Simulation summary

NiAl [No. 221], randomly distributed Ga_Al substitutional defects, Al-site fraction 12%, overall site fraction 6.1/100 by DFT (PBEsol) -> shortest distance from Ga to the nearest Ga 2.89 Å, shortest distance from Ga to the nearest Al 2.85 Å, shortest distance from Ga to the nearest Ni 2.47 Å, shortest distance from Al to the nearest Al 2.84 Å, shortest distance from Al to the nearest Ni 2.46 Å, shortest distance from Ni to the nearest Ni 2.84 Å